Relaxed structures from a DFT study of O on C's site in SiC (P63mc); 4H polytype

They can include metastable forms, forms that only their symmetry keeps from distorting, and reference structures, such as a clean host or a free molecule. Many lattices were held, and may come from another functional. Learned potentials proposed many of the starting structures, and made any amorphous part.

A supercell with the defect (47 C, 1 O and 48 Si atoms, charge +1, net moment 1 μB), relaxed in r2SCAN:
96
Lattice="9.2337 5.3311 0 -9.2337 5.3311 0 0 5.3311 10.0772" pbc="T T T"
Si 4.617 2.667 -0.001
Si 6.156 5.344 0.009
Si -1.539 7.998 0
C -1.529 2.681 1.896
C 1.538 2.671 1.887
C -6.158 5.341 1.884
C -3.078 5.34 1.886
C 0.002 5.341 1.885
C 3.077 5.332 1.889
C 6.156 5.367 1.944
C -4.615 8.005 1.89
C -1.541 8.006 1.891
C 1.541 8.001 1.887
C 4.608 8.012 1.896
C 0.001 10.662 1.888
Si 6.157 7.167 2.447
Si 0.006 1.775 2.509
Si 1.537 4.446 2.518
Si 4.61 4.445 2.526
Si -4.622 4.467 2.512
Si -1.533 4.467 2.512
Si -6.158 7.114 2.518
Si -3.077 7.116 2.519
Si 0.003 7.115 2.518
Si 3.075 7.107 2.509
Si -1.531 9.776 2.526
Si 1.542 9.777 2.517
O 6.158 7.481 4.262
C 1.54 4.443 4.413
C -1.533 4.472 4.409
C -6.176 7.101 4.412
C -3.077 7.111 4.415
C 0.019 7.102 4.412
C 3.119 7.104 4.404
C -4.648 9.739 4.415
C -1.51 9.743 4.415
C 1.538 9.773 4.412
C 4.611 9.803 4.409
C -0.039 12.434 4.404
Si 0.014 5.342 5.042
Si 3.078 5.325 5.046
Si -3.078 5.351 5.044
Si -7.704 8.001 5.039
Si -4.63 7.973 5.049
Si -1.526 7.974 5.049
Si 1.547 8.002 5.039
Si 4.574 8.07 5.034
Si 7.74 8.071 5.034
Si -0.001 10.657 5.046
Si 3.063 10.671 5.042
Si -3.081 10.386 5.149
C 0 5.327 6.927
C -4.623 7.986 6.935
C -1.534 7.987 6.935
C 1.544 7.992 6.923
C 4.643 7.987 6.895
C -6.155 10.66 6.926
C -0.002 10.66 6.926
C 3.077 10.659 6.927
C 6.155 10.664 6.929
C -1.565 13.318 6.895
C 1.533 13.324 6.922
C -3.078 10.635 6.978
Si 3.078 8.883 7.547
Si -0.002 14.214 7.547
Si -1.537 6.217 7.564
Si 1.538 6.218 7.558
Si -6.159 8.882 7.557
Si -3.079 8.857 7.577
Si 0.002 8.882 7.557
Si 6.155 8.896 7.562
Si -4.617 11.545 7.557
Si -1.54 11.545 7.557
Si 1.538 11.549 7.558
Si 4.612 11.547 7.564
C 3.083 8.883 9.443
C -4.617 11.557 9.448
C -1.54 11.557 9.449
C -0.006 14.214 9.443
C -1.538 6.221 9.461
C 1.536 6.221 9.451
C -6.158 8.889 9.453
C -3.078 8.875 9.468
C 0.001 8.89 9.453
C 6.155 8.894 9.461
C 1.54 11.553 9.451
C 4.615 11.552 9.462
Si 0.002 5.328 10.071
Si -4.622 7.999 10.071
Si -1.533 7.999 10.071
Si 1.541 7.997 10.07
Si -6.157 10.667 10.07
Si -3.078 10.664 10.069
Si 0.002 10.667 10.071
Si 3.077 10.66 10.072
Si 1.538 13.328 10.07

A supercell with the defect (47 C, 1 O and 48 Si atoms, charge +1, net moment 1 μB), relaxed in HSE06:
96
Lattice="9.2337 5.3311 0 -9.2337 5.3311 0 0 5.3311 10.0772" pbc="T T T"
Si 4.617 2.667 -0.001
Si 6.156 5.345 0.009
Si -1.539 7.998 -0.001
C -1.528 2.681 1.896
C 1.538 2.671 1.887
C -6.158 5.341 1.884
C -3.078 5.34 1.885
C 0.003 5.341 1.885
C 3.077 5.332 1.889
C 6.156 5.367 1.945
C -4.615 8.006 1.891
C -1.541 8.006 1.891
C 1.54 8.002 1.887
C 4.607 8.013 1.897
C 0.001 10.662 1.889
Si 6.157 7.168 2.45
Si 0.006 1.775 2.509
Si 1.537 4.446 2.518
Si 4.61 4.445 2.526
Si -4.622 4.468 2.512
Si -1.533 4.468 2.512
Si -6.158 7.115 2.518
Si -3.077 7.116 2.519
Si 0.003 7.115 2.518
Si 3.074 7.107 2.509
Si -1.531 9.776 2.526
Si 1.542 9.777 2.517
O 6.158 7.482 4.261
C 1.54 4.442 4.413
C -1.533 4.472 4.409
C -6.176 7.1 4.412
C -3.077 7.111 4.415
C 0.019 7.101 4.413
C 3.119 7.104 4.404
C -4.647 9.739 4.415
C -1.51 9.743 4.416
C 1.538 9.773 4.412
C 4.611 9.803 4.409
C -0.039 12.434 4.404
Si 0.014 5.341 5.041
Si 3.078 5.325 5.045
Si -3.078 5.351 5.043
Si -7.704 8.001 5.038
Si -4.63 7.973 5.049
Si -1.526 7.974 5.049
Si 1.548 8.001 5.038
Si 4.576 8.068 5.033
Si 7.738 8.07 5.033
Si -0.001 10.656 5.045
Si 3.063 10.671 5.041
Si -3.081 10.385 5.151
C -0.001 5.327 6.927
C -4.623 7.987 6.935
C -1.534 7.987 6.935
C 1.544 7.992 6.923
C 4.643 7.987 6.895
C -6.155 10.661 6.926
C -0.002 10.66 6.926
C 3.078 10.658 6.927
C 6.155 10.665 6.93
C -1.565 13.318 6.895
C 1.533 13.324 6.922
C -3.078 10.635 6.979
Si 3.078 8.883 7.547
Si -0.003 14.214 7.546
Si -1.537 6.217 7.564
Si 1.538 6.218 7.558
Si -6.16 8.882 7.557
Si -3.079 8.857 7.578
Si 0.002 8.882 7.557
Si 6.155 8.896 7.563
Si -4.617 11.545 7.557
Si -1.54 11.545 7.557
Si 1.538 11.549 7.558
Si 4.612 11.547 7.564
C 3.083 8.883 9.443
C -4.617 11.557 9.448
C -1.54 11.557 9.449
C -0.006 14.214 9.443
C -1.538 6.221 9.462
C 1.536 6.222 9.451
C -6.158 8.889 9.453
C -3.078 8.875 9.469
C 0.002 8.89 9.453
C 6.155 8.895 9.461
C 1.54 11.553 9.451
C 4.615 11.552 9.462
Si 0.002 5.328 10.071
Si -4.622 7.999 10.071
Si -1.533 7.999 10.071
Si 1.541 7.998 10.07
Si -6.157 10.668 10.07
Si -3.078 10.664 10.068
Si 0.002 10.668 10.07
Si 3.077 10.66 10.071
Si 1.538 13.329 10.07

A supercell with the defect (47 C, 1 O and 48 Si atoms, charge +1, net moment 1 μB), relaxed in PBEsol:
96
Lattice="9.2337 5.3311 0 -9.2337 5.3311 0 0 5.3311 10.0772" pbc="T T T"
Si 6.157 5.344 0.003
C -1.531 2.677 1.9
C 1.539 2.671 1.887
C -6.157 5.34 1.886
C -3.078 5.339 1.885
C 0.001 5.34 1.886
C 3.076 5.333 1.887
C 6.156 5.357 1.932
C -4.616 8.005 1.89
C -1.54 8.004 1.89
C 1.54 8.001 1.887
C 4.609 8.01 1.901
C 0.003 10.662 1.887
Si 6.156 7.148 2.443
Si 0.008 1.775 2.51
Si 1.537 4.446 2.518
Si 4.609 4.444 2.518
Si -4.62 4.464 2.512
Si -1.535 4.464 2.512
Si -6.157 7.114 2.518
Si -3.077 7.116 2.518
Si 0.002 7.114 2.518
Si 3.072 7.108 2.51
Si -1.529 9.776 2.517
Si 1.543 9.777 2.517
O 6.157 7.345 4.317
C 1.538 4.443 4.412
C -1.542 4.463 4.407
C -6.169 7.104 4.413
C -3.077 7.113 4.413
C 0.012 7.105 4.412
C 3.108 7.104 4.406
C -4.645 9.759 4.409
C -1.514 9.764 4.409
C 1.539 9.773 4.411
C 4.619 9.792 4.407
C -0.029 12.433 4.405
Si -3.078 5.35 5.044
Si 0.008 5.338 5.042
Si 3.07 5.328 5.047
Si -7.702 8.002 5.04
Si -4.625 7.981 5.049
Si -1.531 7.983 5.049
Si 1.545 8.003 5.041
Si 4.562 8.062 5.048
Si 7.754 8.066 5.049
Si 0.006 10.66 5.047
Si 3.068 10.668 5.042
Si -3.082 10.394 5.14
C -0.001 5.331 6.927
C -4.621 7.993 6.933
C -1.534 7.993 6.933
C 1.542 7.995 6.924
C 4.637 7.991 6.904
C -6.155 10.663 6.927
C -0.001 10.663 6.928
C 3.079 10.662 6.927
C 6.155 10.666 6.929
C -1.558 13.322 6.906
C 1.536 13.326 6.923
C -3.077 10.658 6.96
Si 3.076 8.887 7.547
Si 0 14.217 7.547
Si -1.537 6.221 7.563
Si 1.537 6.221 7.559
Si -6.159 8.884 7.557
Si -3.078 8.866 7.566
Si 0.002 8.884 7.558
Si 6.155 8.896 7.563
Si -4.621 11.553 7.56
Si -1.536 11.553 7.561
Si 1.539 11.553 7.559
Si 4.613 11.551 7.563
C 3.081 8.885 9.443
C -4.617 11.557 9.449
C -1.539 11.558 9.45
C -0.004 14.217 9.443
C -1.538 6.223 9.46
C 1.538 6.223 9.451
C -6.157 8.89 9.454
C -3.078 8.882 9.461
C 0.001 8.891 9.454
C 6.155 8.894 9.46
C 1.54 11.555 9.451
C 4.616 11.554 9.46
Si 0.003 5.33 10.07
Si -4.619 8 10.07
Si -1.535 8 10.07
Si 1.541 7.999 10.07
Si 4.617 8 10.075
Si -6.157 10.668 10.071
Si -3.077 10.666 10.068
Si 0.002 10.668 10.071
Si 3.076 10.662 10.069
Si -1.537 13.331 10.075
Si 1.538 13.33 10.07

A supercell with the defect (47 C, 1 O and 48 Si atoms, charge +1, net moment 1 μB), relaxed in RPBE:
96
Lattice="9.2337 5.3311 0 -9.2337 5.3311 0 0 5.3311 10.0772" pbc="T T T"
Si 6.157 5.344 0.004
C -1.531 2.678 1.9
C 1.539 2.671 1.887
C -6.157 5.34 1.885
C -3.078 5.34 1.884
C 0.001 5.34 1.886
C 3.076 5.333 1.886
C 6.156 5.358 1.933
C -4.616 8.005 1.889
C -1.54 8.005 1.89
C 1.54 8.001 1.887
C 4.609 8.01 1.9
C 0.003 10.663 1.886
Si 6.156 7.149 2.444
Si 0.008 1.775 2.51
Si 1.537 4.446 2.518
Si 4.608 4.445 2.518
Si -4.619 4.465 2.512
Si -1.535 4.465 2.512
Si -6.157 7.114 2.519
Si -3.077 7.116 2.518
Si 0.002 7.114 2.519
Si 3.072 7.107 2.51
Si -1.529 9.777 2.518
Si 1.543 9.777 2.517
O 6.157 7.348 4.315
C 1.538 4.443 4.412
C -1.542 4.464 4.407
C -6.169 7.104 4.413
C -3.077 7.112 4.412
C 0.012 7.105 4.413
C 3.108 7.104 4.405
C -4.648 9.758 4.407
C -1.511 9.762 4.408
C 1.539 9.774 4.411
C 4.619 9.793 4.407
C -0.029 12.433 4.404
Si -3.078 5.35 5.044
Si 0.009 5.338 5.042
Si 3.07 5.328 5.047
Si -7.701 8.003 5.04
Si -4.624 7.981 5.05
Si -1.532 7.983 5.049
Si 1.544 8.003 5.04
Si 4.56 8.064 5.047
Si 7.756 8.067 5.049
Si 0.006 10.66 5.046
Si 3.067 10.668 5.042
Si -3.081 10.37 5.149
C -0.001 5.331 6.927
C -4.622 7.992 6.934
C -1.533 7.992 6.934
C 1.542 7.995 6.924
C 4.637 7.991 6.903
C -6.155 10.663 6.927
C -0.001 10.663 6.927
C 3.079 10.662 6.927
C 6.155 10.666 6.929
C -1.559 13.322 6.905
C 1.535 13.326 6.923
C -3.077 10.659 6.965
Si 3.076 8.887 7.547
Si 0 14.217 7.547
Si -1.537 6.221 7.563
Si 1.537 6.221 7.558
Si -6.16 8.884 7.558
Si -3.078 8.866 7.564
Si 0.002 8.884 7.558
Si 6.155 8.896 7.563
Si -4.621 11.553 7.56
Si -1.536 11.553 7.561
Si 1.539 11.553 7.559
Si 4.612 11.552 7.563
C 3.081 8.886 9.443
C -4.618 11.558 9.449
C -1.539 11.558 9.45
C -0.004 14.217 9.443
C -1.538 6.223 9.46
C 1.538 6.224 9.45
C -6.157 8.89 9.454
C -3.078 8.881 9.461
C 0.001 8.891 9.454
C 6.155 8.894 9.459
C 1.539 11.555 9.45
C 4.616 11.554 9.46
Si 0.003 5.331 10.069
Si -4.619 8 10.069
Si -1.535 8 10.07
Si 1.541 7.999 10.07
Si 4.617 8 10.075
Si -6.157 10.668 10.071
Si -3.077 10.666 10.067
Si 0.002 10.668 10.071
Si 3.076 10.662 10.069
Si -1.538 13.331 10.075
Si 1.538 13.33 10.07
